DFT results

r2SCANh run on Be4ScC2N (R3m) finished: theoretical least direct gap = 2.69 eV, density = 3.12 g/cm³, energy above competing phases = 56 meV/atom
revTPSS run on TaNiB (Pnma) finished: density = 12.94 g/cm³, states at Fermi level = 0.09 per eV per atom
r2SCAN+rVV10 run on Sn3O5 (P21/c) finished: formation energy = -1.8 eV per atom
r2SCAN+rVV10 run on GaHfF7 (Cmmm) finished: theoretical band gap = 6.3 eV